When Cs2BaCd2Se4 [C2/m] (+2.4% uniaxial strain along [100]) is calculated with HSE, the calculated direct gap Eg,dir is 2.376 eV.